Computed values

| Compound | Case | Theory | Remark | Thermodynamically stable charge state with EF at the valence band maximum of amorphous InGaZnO₄ [e] | q at EF = E_CBM of amorphous InGaZnO₄ [e] |
|---|---|---|---|---|---|
| model 2 of the a-SiO₂/a-InGaZnO₄ interface with a nearby O vacancy and added N | 5.7 Å from interface 1 on the amorphous SiO₂ side | HISS | one site in one model; shallow levels aren't counted | 1 | -1 |